Computed values

- Zr₅Sn₄ intermetallic (space group P6₃/mcm): r2SCAN −ΔE_rxn for F₂ uptake 9.57 eV per molecule, gravimetric F₂ uptake in the first step 24.5 %